Formula & Symmetry & System & Method & net μ_spin per cell [Bohr magnetons] & max. atomic spin moment m_s [Bohr magnetons] \\
\hline
tetragonal Ga2Te5 & I4/m, tetragonal & Mo_Ga center, on 1 of 8 sublattice sites & LDA & 0.997 & 0.668 \\